{"compound": "Zn2Cd2S3Se", "space_group": "Pmm2, no. 25", "method": "HSE06", "calculated band gap [eV]": 2.3}